LaRh2SbAs (No. 129), (100) face, 6.6 Å film by r2SCAN → work function 3.94 eV
CaSn2, (10-10) film, about 12 Å thick by HSEsol (remark: doubtful) → work function 4.55 eV
NiTeS, neutral vacant sulfur site (Vac(S)) in a sheet, 36-atom cell by LDA (remark: doubtful) → work function 4.54 eV
Ni5CuAl4 (P4/mmm), (110) surface, 4.1 Å film by HSE06 → work function 4.67 eV
IrB (No. 187), (11-20) face, 10.6 Å film by PBEsol → work function 5.43 eV
Pd2AsTe, (11-20) surface slab, about 8 Å thick, with S for the outermost Te by HSE06 → work function 5.15 eV
Au8Ga2Sb (No. 12), (110) face, 3.7 Å film by PBEsol → work function 4.89 eV
CaPd4In2, (100) film, about 8 Å thick (on the ordered crystal's own axes), with Tl for the outermost In by PBEsol → work function 4.24 eV
Sr4RhAg2 (C2/m), (110) surface, 13.2 Å film by SOGGA → work function 2.58 eV
Rb2WBr6 (No. 225), (111) face, 17.9 Å film by r2SCAN → work function 4.25 eV
Pt8Pd, (110) surface slab, about 12 Å thick ({100} on the underlying cubic axes), with Ir for the outermost Pt by r2SCAN → work function 5.83 eV
Ni2CuIn (No. 119), (100) face, 9.3 Å film by BLYP → work function 4.17 eV
Au3Ag5 (No. 119), (100) face, 6.1 Å film by r2SCAN → work function 4.46 eV
Ti2MnFe (P4/mmm), (110) surface, 8.3 Å film by r2SCAN (remark: doubtful) → work function 4.56 eV
TiAgAl2 (No. 119), (100) face, 5.8 Å film by PBEsol → work function 4.14 eV
Pt3TeSe5, antimony incorporated on the tellurium sublattice (Sb(Te)) in a sheet, 1 in 4 by r2SCAN (remark: doubtful) → work function 5.76 eV
Pb2CGe (R3m), (11-20) surface, 6.1 Å film by r2SCAN → work function 3.25 eV
LaRh2P2 (P4/nmm), (100) surface, 8.3 Å film by r2SCAN → work function 3.90 eV
CuFeSb, (11-20) surface slab, about 8 Å thick, with Pd for the outermost Cu by r2SCAN (remark: doubtful) → work function 4.50 eV
Ag3Cu2Al2 (No. 160), (11-20) face, 5.6 Å film by r2SCAN → work function 4.02 eV
Sc6Zn5Sn (No. 65), (010) face, 7.1 Å film by PBEsol → work function 3.88 eV
Ta4W (I4/m), (100) surface, 10.9 Å film by PBEsol → work function 4.10 eV
La2IrPd (P21/m), (010) surface, 4.4 Å film by PBEsol → work function 2.44 eV
LaPdHg (P-62m), (10-10) surface, 6.7 Å film by r2SCAN → work function 2.98 eV